Calculated properties

formula	system	functional	result
the first intermediate in the aqueous cleavage of the Ga-As bond of Ga(OH)2(H2O)-AsH2 (a cluster model of GaAs) by HF	no further explicit waters, etchant at 1 mol/L, a path on which the metal first binds the new group; at this point: with the bond whole and a new group other than water on the metal	ωB97M-V/SMD//B3LYP-D4	Ga(central)–As(leaving) Wiberg index 0.99; intrinsic atomic orbital partial charge on the central gallium atom 1.12 e; IAO atomic charge on the departing As atom -0.11 e; WBI(Ga–F, new bond) 0.55
the third transition state in the aqueous oxidation of the Ga-As bond of Ga(OH)2(H2O)-AsH2 (a cluster model of GaAs) by HO2⁻	3 further explicit waters, etchant at 1 mol/L, multistep oxidation; at this point: Ga-O forms	ωB97M-V/SMD//B3LYP-D4	Ga(central)–As(leaving) Wiberg index 0.64; intrinsic atomic orbital partial charge on the central gallium atom 1.10 e; IAO atomic charge on the departing As atom 0.83 e; Wiberg bond index of the forming Ga–O bond 0.14